Simulation summary

Compound & Symmetry & Case & Theory & Remark & Result \\
\hline
bare Co(0001) & - & N atom (bonded to 2 H and C, and to Co of the surface) of intact adsorbed aniline, coverage 1.19 per nm² & r²SCAN ΔSCF on r²SCAN+rVV10 geometries & its lab check passed, but had no case like this & binding energy of the N 1s photoemission line (zero at the Fermi level, calibrated using one measured line) 400.42 eV \\
a-Al2O3 (7.2 OH/nm²) & - & reaction O-H* + HfCp2Cl2 → O-Hf(C5H5)Cl2* + CpH (HfCp2Cl2 = dichlorobis(cyclopentadienyl)hafnium), lateral cell area: 1.11 nm² & HSE06-D3(BJ)//r²SCAN+rVV10 & r2SCAN+rVV10 missed its lab check on barriers; one patch of a glass that a learned potential made; the slab has a lower form & energy barrier with respect to the adsorbed state 1.01 eV; ΔE_TS (vs. separated reactants) -0.52 eV \\
hydroxylated m-ZrO2(-111) surface (4.5 bridging OH/nm²) & - & HfCl4 adsorbed on a full inhibitor layer of ethanol (bound by EtOH + OH* → C2H5O* + H2O; 4.5 per nm²), 1.33 nm² supercell, gas pressure 10 Pa & transition-state theory on HSE06-D3(BJ)//r²SCAN+rVV10 & not checked against measurements; with estimated vibrations & log10 of the equilibrium site occupancy (fraction of sites) by the intact molecule at 250 °C, neglecting reactions -7.6 \\
amorphous Ta2O5 with 4.7 OH per nm², carrying the product of O-H* + Ru(dmbd)(CO)3 → O-Ru(CO)3(dmbd·H)* & - & reaction Ru(CO)3(dmbd·H)* + H2 → RuH(CO)3(dmbd·H)* + H* (with that H on an atom that held the fragment), 1.27 nm² cell & rev-vdW-DF2//r²SCAN+rVV10 & not checked against measurements; a product has no bond to the surface, and might desorb; one patch of a glass that a learned potential made; other bonds change too; the precursor's own reaction is doubtful; the slab has a lower form & reaction energy to the adsorbed products, relative to the separated reactants -0.04 eV \\
the transition state of the gas-phase protolysis Al(CH3)3 + H2O2 → Al(CH3)2(OOH) + CH4 & - & singlet path & ωB97X-D3(BJ) & - & imaginary frequency magnitude 1097 cm-1; length of the additional Al-H bond between the two reactants 1.83 Å; Mayer bond order (MBO) of the additional Al–H bond linking the reactants 0.12; overall charge on the first reactant's atoms by Hirshfeld (stockholder) partitioning -0.01 e \\
zircon-type ZrSiO4 & - & Na at an interstitial site & hybrid DFT (HSE06) & a lower state may be missing; the carriers may be the host's own; this method missed its lab check on levels & PL FWHM (300 K, hole capture, initial charge 0) 0.58 eV \\
Mo(NH2)F4* → Mo(HF)(NH)F3* on the Mo/N-terminated β-Mo2N(001) surface & - & - & harmonic transition-state theory on r²SCAN+rVV10//rev-vdW-DF2 & the same calculation in rev-vdW-DF2 missed its lab check on barriers; may include the slab's own magnetism & lg(k_fwd/s⁻¹) at 200 °C -3.0; lg(k_fwd/s⁻¹) at 300 °C -0.2; lg(k_fwd/s⁻¹) at 400 °C 1.8; log10 of the reverse rate constant in s⁻¹ at 300 °C 10.9 \\
clean Si0.75Ge0.25(001)-2×1 & - & band of the antisymmetric deformation of SiH3 bonded to Si (2 modes per cell) at the reacting site after the step SiH4(g) → SiH3* + H* (at the two atoms of one dimer (bare Si and bare Si)), lateral cell size 2.4 nm² & DFT (PBEsol) & not checked against measurements; the product may have lower forms & surface-normal component of the infrared intensity per cell 2.4 km/mol \\
isolated neutral Pd–Xe diatomic system & - & state: lowest found, energy reference: free atoms & scalar-relativistic Hartree-Fock & not checked against measurements & pair potential V(r) at r = 2.4 Å 0.673 eV \\
Mo & Im-3m & Ge on Mo's site next to a vacancy of Mo, in the lowest form on its migration path & DFT (r2SCAN) & the same calculation in PBEsol missed its lab check & algebraically smallest eigenvalue of P_ij, the elastic dipole tensor (positive if the crystal expands) -13.0 eV; intermediate principal elastic dipole component (sign convention: positive = expansive) -11.8 eV; highest principal component of the elastic dipole tensor, P_max (positive for expansion of the host) -11.8 eV \\
oxygen-vacancy–fluorine complex near the amorphous SiO2/amorphous InGaZnO4 interface (model no. 2) & - & distance from interface 2 into the amorphous SiO2: 1.8 Å & hybrid DFT (HSE06) & one site in one model & net spin moment of the cell at charge +1 0.00 μB; length of the shortest bond formed by the F atom, with Si, charge state +1 1.607 Å; Q(F) from IAO analysis, charge state +1 -0.53 e \\
gas-phase dissociation SiCl2(OEt)⁻ → SiCl(OEt) + Cl⁻ & - & - & ωB97M-V//ωB97X-D3(BJ) & not checked against measurements & energy of dissociation at 0 K 1.65 eV \\
anatase-type TiO2 with Ti-site co-doping by 2 Sc and 2 Ta per 8 formula units & - & stress-free P-1 cell, most stable atomic arrangement found & DFT (PBEsol) & not checked against measurements & lowest optical phonon frequency ω(Γ) for the 24-atom cell with no LO-TO correction 51 cm-1; highest Γ-point optical phonon frequency (24-atom cell, without LO-TO splitting) 850 cm-1 \\
copper (Cu) & Fm-3m & freestanding (100) thin film (t = 0.72 nm), 4 atomic layers thick, top surface covered by an ordered hydrogen overlayer at 7.8 atoms nm⁻² & DFT (r2SCAN) & - & adsorption height of H relative to the highest film atom 0.60 Å; shortest H–Cu adsorbate–substrate distance 1.88 Å \\
diamond cubic silicon & Fd-3m & Al–Al defect pair (Al(Si)–Al(Si)), charge -1, spin 1/2, about D3d symmetry, nucleus: Si with 4 Si at 2.34 to 2.36 Å, 3.89 Å from the atom with the most spin, mean of 12 alike & r²SCAN on HSE06 geometries & - & net spin within the atom's Voronoi cell 0.000 electrons \\
methylated amorphous SiO2 (a model of SiOCH), with 2.8 Si-CH3 and 1.4 OH per nm² & - & reaction [C4H10O3Si]H* + Ru(EtCp)2 → [C4H10O3Si]Ru(EtCp)* + EtCpH (Ru(EtCp)2 = bis(ethylcyclopentadienyl)ruthenium) at a full inhibitor layer of butyltrihydroxysilane (bound by Si(nBu)(OH)3 → SiC4H11O3* + H*; 2.8 per nm²), 1.45 nm² cell & r²SCAN+rVV10 & one patch of a glass that a learned potential made; the slab may have a lower form & Bader charge on the reacting O atom in the transition state -1.44 e; Bader charge on the reacting H atom in the transition state 0.43 e; Bader charge on the reacting Ru atom in the transition state 0.81 e; Bader charge on the reacting C atom in the transition state -0.18 e \\
bare Ru(0001) & - & reaction MoO2Cl2 → MoOCl2* + O* at a full inhibitor layer of pyridine (bound by pyridine → pyridine*; 2.5 per nm²), 1.57 nm² cell & r²SCAN+rVV10 & not checked against measurements & ΔE_TS (vs. separated reactants) -0.43 eV; energy barrier with respect to the adsorbed state 2.02 eV; ΔE_TS, inhibited minus uninhibited surface, each at its best site 2.63 eV; reaction energy to the adsorbed products, relative to the separated reactants -1.44 eV \\
hexagonal GaN (P63mc) in which Cd substitutes for 2.08% of the Ga (dopant concentration 9.2×10²⁰ cm⁻³) & - & without spin-orbit coupling, periodic arrangement of neutral dopant atoms, undoped bulk r2SCAN cell dimensions & TASK on r²SCAN geometries & the same calculation in HSE06 missed its lab check & blue shift of the absorption edge -0.009 eV \\
splitting of surface-bound C2H6 into 2 surface-bound CH3 fragments on aluminum-terminated Al3Ti(110) & - & - & r²SCAN+rVV10//rev-vdW-DF2 & the same calculation in rev-vdW-DF2 missed its lab check & activation energy (E_a) relative to the adsorbed reactant state 2.81 eV; apparent activation barrier, referenced to the gas-phase reactant 2.61 eV \\
gaseous Se(OH)2 & - & name: dihydroxoselenium & ωB97X-D3(BJ) & - & distance from central Se to ligand O 1.781 Å; bond angle ∠(O–Se–O) 100 degrees \\
low-density non-crystalline InGaZnO4 (mass density 5.24 g/cm³) & - & O atom (neighbours Ga at 1.82 Å (which has 4 O), In at 2.16 Å (5 O), In at 2.19 Å (6 O); 3.47 Å from the defect) at an O vacancy holding one H (charge +1; as H on metal; the missing O was bonded to 1 In, 1 Ga and 1 Zn; nearest metals In at 2.1 Å, Zn at 2.4 Å, Ga at 3.3 Å, In at 3.5 Å and Zn at 3.7 Å) & DFT (r2SCAN) & such values missed their lab check; a learned potential made the glass; includes a lasting rearrangement of the glass; the sign means little, as η is near 1 & electric quadrupole coupling constant C_Q of the O-17 nucleus -4.32 MHz; electric-field-gradient (EFG) asymmetry η 0.99 \\
gas-phase dissociative ionization e⁻ + HfCpH3 → HfH3⁺ + Cp + 2 e⁻ & - & - & PBE0-D3(BJ)//ωB97X-D3(BJ) & not checked against measurements & minimum energy thermochemically required for the reaction at 0 K 12.22 eV \\
dissociation of adsorbed Ta(HBr)(NH)Br2 to adsorbed Ta(NH)Br2 and HBr on N-terminated ε-TaN(10-11) & - & - & harmonic transition-state theory on r²SCAN+rVV10//rev-vdW-DF2 & the same calculation in rev-vdW-DF2 missed its lab check on barriers & lg(k_fwd/s⁻¹) at 200 °C 7.6; lg(k_fwd/s⁻¹) at 300 °C 8.5; lg(k_fwd/s⁻¹) at 400 °C 9.1; log10 of the backward rate constant in site⁻¹ s⁻¹ at 300 °C and unit coverages 3.1 \\
indium gallium oxide (amorphous, 3 In per 1 Ga) & - & O atom (bonded to 2 In and 1 Ga; 2.58 Å from the defect) at an O vacancy holding two H (charge +2; as one H on metal and a hydroxyl; the missing O was bonded to 2 In and 2 Ga; nearest metals Ga at 2.0 Å, In at 2.2 Å, Ga at 2.2 Å, In at 2.7 Å and Ga at 3.4 Å) & HSE06 on r²SCAN geometries & such values missed their lab check; a learned potential made the glass & electric quadrupole coupling constant C_Q of the O-17 nucleus 5.49 MHz \\